orthorhombic CuGeO₃ was studied in r2SCAN+U, where its formation energy equals -1.46 eV/atom.
Within r²SCAN, Li3NbO3 (C2/m) is found to have a formation energy of -2.10 eV/atom.